normal spinel ZnFe2O4 was studied in r2SCAN+U, where its per-atom electron population of the occupied Zn(3d) states equals 9.9, its VBM-referenced center of mass of the occupied Zn 3d partial DOS equals -4.71 eV, its per-atom electron population of the occupied Fe(3d) states equals 5.6, its VBM-referenced center of mass of the occupied Fe 3d partial DOS equals -5.89 eV, its per-atom electron population of the occupied O(2p) states equals 5.3 and its VBM-referenced center of mass of the occupied O 2p partial DOS equals -3.10 eV. Within r2SCAN meta-GGA, Na3Pu3SnS8 (R-3m, No. 166) is found to have a per-atom electron population of the occupied Pu(6d) states of 2.0, a per-atom electron population of the occupied Pu(5f) states of 5.2, a Pu 5f-band center vs. EF (occupied states) of -0.94 eV, a per-atom electron population of the occupied Sn(5s) states of 1.2, a Sn 5s-band center vs. EF (occupied states) of -8.29 eV and a per-atom electron population of the occupied Sn(5p) states of 1.9. CaAg10Ga2 (Fmmm) was studied in r2SCAN meta-GGA, where its per-atom electron population of the occupied Ag(4d) states equals 9.9, its Ag 4d-band center vs. EF (occupied states) equals -4.97 eV, its per-atom electron population of the occupied Ga(4s) states equals 1.3, its Ga 4s-band center vs. EF (occupied states) equals -6.79 eV, its per-atom electron population of the occupied Ga(4p) states equals 2.7 and its Ga 4p-band center vs. EF (occupied states) equals -3.56 eV. La2CoNi3Si4 (P-4m2, No. 115) was studied in r2SCAN meta-GGA, where its per-atom electron population of the occupied Ni(3d) states equals 8.9, its Ni 3d-band center vs. EF (occupied states) equals -2.25 eV, its per-atom electron population of the occupied Si(3p) states equals 3.0 and its Si 3p-band center vs. EF (occupied states) equals -3.23 eV.